SrCaTiSnO6 (Pmmm, No. 47) by r²SCAN (remark: doubtful: it includes the strain energy of another functional's geometry) -> formation energy -2.94 eV per atom
Ga10AlInP10As2 (P1, No. 1) by SevenNet-l3i5+D3(BJ) (machine-learned potential) -> formation energy -0.23 eV per atom
niobium molybdenum oxide Nb3MoO6 (R3, No. 146) by PBE (remark: doubtful: it includes the strain energy of another functional's geometry) -> formation energy -2.08 eV per atom
1T-PtSe2 by SevenNet-0 (machine-learned potential) (remark: doubtful: it includes the strain energy of another functional's geometry) -> formation energy -0.36 eV per atom